Simulation summary

| compound | case | method | remark | result |
|---|---|---|---|---|
| gaseous TaCl(OMe) | name: chloro(methoxo)tantalum | PBE0-D3(BJ)//ωB97X-D3(BJ) | a ground state's spin is unsure | electronic energy of the quartet relative to the doublet -0.14 eV |
| surface reaction HCHO_ads → HCO_ads + H_ads on single-crystal Co(0001) | - | optB88-vdW//rev-vdW-DF2 | the same calculation in rev-vdW-DF2 missed its lab check | activation barrier from the adsorbed reactant 0.23 eV; energy of the transition state relative to the gas-phase reactant -0.80 eV |